When GaZn2AgTe4 (I-42m) is calculated with AMSET without the carriers' screening of phonons (r²SCAN's bands fitted to HSE06's, with spin-orbit coupling), the Seebeck coefficient calculated with AMSET at 900 K and a hole concentration of 10¹⁹ cm⁻³ is 412 μV K⁻¹, the polar optical phonon scattering rate of holes in the pure crystal at 900 K is 98.5 per ps and the POP share of the total hole scattering rate at 900 K (pure crystal) is 89 %.
When AgPS (Pnma) is calculated with AMSET without the carriers' screening of phonons (r²SCAN's bands fitted to HSE06's, with spin-orbit coupling), the Seebeck coefficient calculated with AMSET at 900 K and a hole concentration of 10¹⁹ cm⁻³ is 384 μV K⁻¹, the polar optical phonon scattering rate of holes in the pure crystal at 900 K is 102.0 per ps and the POP share of the total hole scattering rate at 900 K (pure crystal) is 88 %.
When ordered Ga0.875Al0.125Sb (F-43m) is calculated with AMSET without the carriers' screening of phonons (r²SCAN's bands fitted to HSE06's, with spin-orbit coupling), the Seebeck coefficient calculated with AMSET at 900 K and a hole concentration of 10¹⁹ cm⁻³ is 367 μV K⁻¹, the polar optical phonon scattering rate of holes in the pure crystal at 900 K is 16.3 per ps, the POP share of the total hole scattering rate at 900 K (pure crystal) is 71 % and the AMSET electrical conductivity at 900 K for a hole concentration of 10¹⁹ cm⁻³ is 245 S/cm.
We ran AMSET without the carriers' screening of phonons (r²SCAN's bands fitted to HSE06's, with spin-orbit coupling) on ordered Mg0.25Cd0.25Zn0.5Te (I-4) (temperature: 900, bands: hse06, carriers: holes, doping: 19) and found that its Seebeck coefficient calculated with AMSET at 900 K and a hole concentration of 10¹⁹ cm⁻³ is 442 μV K⁻¹, its (S²σ)_max for hole doping (AMSET, T = 900 K) is 15.0 μW/(cm K²), its doping-optimised p-type AMSET power factor along the most favourable axis at 900 K is 15.3 μW/(cm K²), its thermoelectric power factor (PF) anisotropy ratio, best/worst axis, with hole doping optimized for the best axis (AMSET, T = 900 K) is 1.1 and its ZT_max (p-type, T = 900 K, κph assumed) is 0.81.
We ran AMSET (r²SCAN's bands fitted to HSE06's, with spin-orbit coupling) on Hg2WO4 (C2/c) (temperature: 900, bands: hse06, carriers: holes, doping: 19) and found that its Seebeck coefficient calculated with AMSET at 900 K and a hole concentration of 10¹⁹ cm⁻³ is 488 μV K⁻¹, its (S²σ)_max for hole doping (AMSET, T = 900 K) is 13.0 μW/(cm K²), its doping-optimised p-type AMSET power factor along the most favourable axis at 900 K is 22.1 μW/(cm K²), its thermoelectric power factor (PF) anisotropy ratio, best/worst axis, with hole doping optimized for the best axis (AMSET, T = 900 K) is 2.6 and its ZT_max (p-type, T = 900 K, κph assumed) is 0.66.
We ran AMSET without the carriers' screening of phonons (r²SCAN's bands fitted to HSE06's, with spin-orbit coupling) on MoSe2 (R3m) and found that its Seebeck coefficient calculated with AMSET at 900 K and a hole concentration of 10¹⁹ cm⁻³ is 425 μV K⁻¹, its polar optical phonon scattering rate of holes in the pure crystal at 900 K is 8.0 per ps, its POP share of the total hole scattering rate at 900 K (pure crystal) is 26 % and its AMSET electrical conductivity at 900 K for a hole concentration of 10¹⁹ cm⁻³ is 85 S/cm.
When SnTiO4 (P-42_1m) (temperature: 900, bands: hse06, carriers: holes, doping: 19) is calculated with AMSET without the carriers' screening of phonons (r²SCAN's bands fitted to HSE06's, with spin-orbit coupling), the Seebeck coefficient calculated with AMSET at 900 K and a hole concentration of 10¹⁹ cm⁻³ is 464 μV K⁻¹, the (S²σ)_max for hole doping (AMSET, T = 900 K) is 1.8 μW/(cm K²), the doping-optimised p-type AMSET power factor along the most favourable axis at 900 K is 2.4 μW/(cm K²), the thermoelectric power factor (PF) anisotropy ratio, best/worst axis, with hole doping optimized for the best axis (AMSET, T = 900 K) is 4.0 and the ZT_max (p-type, T = 900 K, κph assumed) is 0.14.
When ZrYO3 (C2) is calculated with AMSET without the carriers' screening of phonons (r²SCAN's bands fitted to HSE06's, with spin-orbit coupling), the Seebeck coefficient calculated with AMSET at 900 K and a hole concentration of 10¹⁹ cm⁻³ is 548 μV K⁻¹.
When SnZrO3 (R-3) is calculated with AMSET without the carriers' screening of phonons (r²SCAN's bands fitted to HSE06's, with spin-orbit coupling), the Seebeck coefficient calculated with AMSET at 900 K and a hole concentration of 10¹⁹ cm⁻³ is 337 μV K⁻¹, the polar optical phonon scattering rate of holes in the pure crystal at 900 K is 429.5 per ps and the POP share of the total hole scattering rate at 900 K (pure crystal) is 94 %.
When ordered Mg0.75Cd0.25S (Pmn2_1) (temperature: 900, bands: hse06, carriers: holes, doping: 19) is calculated with AMSET without the carriers' screening of phonons (r²SCAN's bands fitted to HSE06's, with spin-orbit coupling), the Seebeck coefficient calculated with AMSET at 900 K and a hole concentration of 10¹⁹ cm⁻³ is 578 μV K⁻¹, the (S²σ)_max for hole doping (AMSET, T = 900 K) is 4.0 μW/(cm K²), the doping-optimised p-type AMSET power factor along the most favourable axis at 900 K is 4.6 μW/(cm K²), the thermoelectric power factor (PF) anisotropy ratio, best/worst axis, with hole doping optimized for the best axis (AMSET, T = 900 K) is 1.4 and the ZT_max (p-type, T = 900 K, κph assumed) is 0.32.
We ran AMSET without the carriers' screening of phonons (r²SCAN's bands fitted to HSE06's, with spin-orbit coupling) on Mg3SeS2 (P-3m1) (temperature: 900, bands: hse06, carriers: holes, doping: 19) and found that its Seebeck coefficient calculated with AMSET at 900 K and a hole concentration of 10¹⁹ cm⁻³ is 434 μV K⁻¹, its (S²σ)_max for hole doping (AMSET, T = 900 K) is 3.9 μW/(cm K²), its doping-optimised p-type AMSET power factor along the most favourable axis at 900 K is 5.6 μW/(cm K²), its thermoelectric power factor (PF) anisotropy ratio, best/worst axis, with hole doping optimized for the best axis (AMSET, T = 900 K) is 8.6 and its ZT_max (p-type, T = 900 K, κph assumed) is 0.23.
When ZrGe2O6 (P4_2/mnm) (temperature: 900, bands: hse06, carriers: holes, doping: 19) is calculated with AMSET without the carriers' screening of phonons (r²SCAN's bands fitted to HSE06's, with spin-orbit coupling), the Seebeck coefficient calculated with AMSET at 900 K and a hole concentration of 10¹⁹ cm⁻³ is 483 μV K⁻¹, the (S²σ)_max for hole doping (AMSET, T = 900 K) is 2.0 μW/(cm K²), the doping-optimised p-type AMSET power factor along the most favourable axis at 900 K is 2.0 μW/(cm K²), the thermoelectric power factor (PF) anisotropy ratio, best/worst axis, with hole doping optimized for the best axis (AMSET, T = 900 K) is 1.1 and the ZT_max (p-type, T = 900 K, κph assumed) is 0.16.